DFT results

Compound	Space group	Case	Theory	Remark	Result
AlB2N3	-	O_N in a sheet, x_O = 16.7%	WC	-	net spin moment of the cell 1 μB; largest spin moment on one atom 0.205 μB
Fe3Ni8	C2/m, monoclinic	-	EAM (force field)	-	shear modulus (Hill average) 118.7 GPa; Young's modulus (Hill average) 304.8 GPa; Poisson's ratio (Hill average) 0.284; longitudinal speed of sound in a polycrystal 6.556 km/s; transverse speed of sound in a polycrystal 3.603 km/s; elastic Debye temperature 545.8 K
Hf3TaS2Se6	P2/m, monoclinic	neutral V_Hf (next to 4 S and 2 Se), simulation box of 36 atoms	rVV10	doubtful: the cell, or its vacuum, may be too small for this result	density of states within about 0.4 eV of the Fermi level 0.195 states/eV per atom
Na2ThAg2Se4	C2/m, monoclinic	(001) slab, slab thickness = 13.9 Å	HISS	-	electron affinity 2.25 eV